monoclinic AlMoO₃ (space group P2₁/m) was studied in r²SCAN+U, where its mean Al on-site force constant equals 366 N/m, its mean Mo on-site force constant equals 355 N/m and its mean O on-site force constant equals 257 N/m.
Within HSE06+SOC, mobile electrons in orthorhombic CdSnSbP (space group I2₁2₁2₁) is found to have a 900 K Seebeck coefficient when doped to 1e+18 carriers per cubic centimeter of -170 μV/K, a 900 K Seebeck coefficient when doped to 1e+19 carriers per cubic centimeter of -152 μV/K and a 900 K Seebeck coefficient when doped to 1e+20 carriers per cubic centimeter of -116 μV/K.